DFT results

| Formula | Symmetry | System | Theory | Result | expt. |
|---|---|---|---|---|---|
| magnesium germanium phosphide (MgGeP2) | I-42d | - | r2SCAN+rVV10 | density 3.02 g cm⁻³; decomposition energy (negative if stable) 12 meV per atom; cohesive energy 3.64 eV atom⁻¹ | MgGeP2 (sphalerite, F-43m): density 2.92 g/cm³ (298 K, X-ray) |
| Ni8Ti16P12O | Amm2 | no spin | r2SCAN | density 5.62 g cm⁻³; cohesive energy 5.36 eV atom⁻¹; total density of states (TDOS) at E_F 0.481 per eV per atom | - |
| Cu24SrBa7O32 | Fmmm | - | r2SCAN+U | density 5.43 g cm⁻³; decomposition energy (negative if stable) 12 meV per atom | - |
| Mo2SbS2 | C2/m | - | r2SCAN | density 5.93 g cm⁻³; cohesive energy 4.39 eV atom⁻¹; total density of states (TDOS) at E_F 0.419 per eV per atom | - |
| In2Eu4N | I4_1/amd | - | r2SCAN | density 7.55 g cm⁻³; decomposition energy (negative if stable) -19 meV per atom; cohesive energy 3.38 eV atom⁻¹; total density of states (TDOS) at E_F 1.55 per eV per atom | - |
| orthorhombic SiSe2 | Ibam | - | rev-vdW-DF2 | density 3.71 g cm⁻³; decomposition energy (negative if stable) 18 meV per atom | density 3.65 g/cm³ |
| Ti3MgLa2Sr2O12 | P1 | - | HSE06 | density 5.63 g cm⁻³; decomposition energy (negative if stable) 18 meV per atom | - |
| Ru2W | I4_1/amd | - | r2SCAN | density 14.91 g cm⁻³; decomposition energy (negative if stable) 56 meV per atom; cohesive energy 6.84 eV atom⁻¹; total density of states (TDOS) at E_F 0.72 per eV per atom | - |
| Ti3VC4 | Cmmm | - | r2SCAN | density 5.14 g cm⁻³; decomposition energy (negative if stable) 14 meV per atom; cohesive energy 7.02 eV atom⁻¹; total density of states (TDOS) at E_F 0.29 per eV per atom | - |
| double perovskite calcium orthotellurate | - | - | r2SCAN+rVV10 | density 4.44 g cm⁻³; decomposition energy (negative if stable) -75 meV per atom; cohesive energy 5.31 eV atom⁻¹ | - |
| schiavinatoite (NbBO4) | - | - | r2SCAN | density 5.23 g cm⁻³; decomposition energy (negative if stable) -53 meV per atom; cohesive energy 6.80 eV atom⁻¹ | density 5.27 g/cm³ (zircon type, X-ray density) |
| Tm2PdAs | P21/m | - | r2SCAN | density 10.04 g cm⁻³; decomposition energy (negative if stable) 172 meV per atom; total density of states (TDOS) at E_F 0.58 per eV per atom | - |
| PdSc | Pm-3m | - | r2SCAN+rVV10 | density 7.11 g cm⁻³; decomposition energy (negative if stable) -69 meV per atom; cohesive energy 5.23 eV atom⁻¹; total density of states (TDOS) at E_F 0.59 per eV per atom | - |
| SiSeS | P2_1/c | - | r2SCAN+rVV10 | density 3.12 g cm⁻³; decomposition energy (negative if stable) 2 meV per atom; cohesive energy 4.16 eV atom⁻¹ | SiSeS (phase not stated): density 2.67 g/cm³ (orthorhombic, shock-synthesised, X-ray density) |
| Sc4TiN5 | I4/mmm | - | r2SCAN+rVV10 | density 4.54 g cm⁻³; decomposition energy (negative if stable) 15 meV per atom; cohesive energy 6.78 eV atom⁻¹; total density of states (TDOS) at E_F 0.15 per eV per atom | - |
| Al2FeU | Cmcm | - | r2SCAN | density 8.49 g cm⁻³; decomposition energy (negative if stable) -11 meV per atom; cohesive energy 4.60 eV atom⁻¹; total density of states (TDOS) at E_F 0.51 per eV per atom | - |
| Zn12Cd3CuSe16 | I-43m | - | r2SCAN | density 5.38 g cm⁻³; decomposition energy (negative if stable) 28 meV per atom; cohesive energy 2.80 eV atom⁻¹; total density of states (TDOS) at E_F 0.28 per eV per atom | - |
| Ta3YC4 | R-3m | - | r2SCAN | density 11.69 g cm⁻³; decomposition energy (negative if stable) 7 meV per atom; cohesive energy 7.97 eV atom⁻¹; total density of states (TDOS) at E_F 0.22 per eV per atom | - |
| kesterite ZnCu2SiTe4 | - | - | r2SCAN+rVV10 | density 5.78 g cm⁻³; decomposition energy (negative if stable) 8 meV per atom; cohesive energy 3.29 eV atom⁻¹ | ZnCu2SiTe4 (stannite, I-42m): density 5.77 g/cm³ (300 K, X-ray) |
| Na4TiO4 | P-1 | - | r2SCAN | density 2.72 g cm⁻³; decomposition energy (negative if stable) -63 meV per atom; cohesive energy 4.58 eV atom⁻¹ | - |
| AlTlSiO4 | P2_1/c | - | r2SCAN | density 5.10 g cm⁻³; decomposition energy (negative if stable) -36 meV per atom; cohesive energy 5.80 eV atom⁻¹ | - |
| Sn15CrO32 | Fmmm | - | B3LYP | density 6.66 g cm⁻³; decomposition energy (negative if stable) 16 meV per atom | - |
| Au3AgPd4 | I4/mmm | - | r2SCAN | density 14.48 g cm⁻³; cohesive energy 3.79 eV atom⁻¹; total density of states (TDOS) at E_F 0.468 per eV per atom | - |
| FeBiRa2S5 | Pnma | - | r2SCAN+rVV10 | density 5.79 g cm⁻³; decomposition energy (negative if stable) -26 meV per atom; cohesive energy 4.31 eV atom⁻¹ | - |
| Ni8U | I4/mmm | - | r2SCAN | density 11.21 g cm⁻³; decomposition energy (negative if stable) 54 meV per atom; cohesive energy 4.83 eV atom⁻¹; total density of states (TDOS) at E_F 0.59 per eV per atom | - |
| InFe2Y6 | Immm | - | r2SCAN | density 5.29 g cm⁻³; decomposition energy (negative if stable) 42 meV per atom; cohesive energy 4.19 eV atom⁻¹; total density of states (TDOS) at E_F 0.75 per eV per atom | - |
| CuAu-I-type IrMn | - | - | r2SCAN | density 15.14 g cm⁻³; decomposition energy (negative if stable) -127 meV per atom; cohesive energy 5.65 eV atom⁻¹; total density of states (TDOS) at E_F 0.47 per eV per atom | - |
| Sn3NiHf5 | P6_3/mcm | - | LDA | density 12.52 g cm⁻³; decomposition energy (negative if stable) 20 meV per atom; total density of states (TDOS) at E_F 0.82 per eV per atom | - |
| Zr2HfN4 | Pnma | - | r2SCAN | density 8.44 g cm⁻³; decomposition energy (negative if stable) 98 meV per atom; cohesive energy 7.00 eV atom⁻¹ | - |
| ordered Sr0.8Ca0.2O | I4/m | - | r2SCAN | density 4.74 g cm⁻³; decomposition energy (negative if stable) 20 meV per atom; cohesive energy 5.34 eV atom⁻¹ | - |
| Na2CdGe2Se6 | Cc | - | r2SCAN | density 4.20 g cm⁻³; decomposition energy (negative if stable) 3 meV per atom; cohesive energy 3.10 eV atom⁻¹ | - |
| Li3Ga7 | R-3m | - | r2SCAN | density 4.82 g cm⁻³; decomposition energy (negative if stable) 35 meV per atom; cohesive energy 2.70 eV atom⁻¹; total density of states (TDOS) at E_F 0.36 per eV per atom | - |